First-principles data

Hf6CoTe2 (space group P-62m, hexagonal) by r²SCAN+rVV10 → mean atomic volume 20 Å3/atom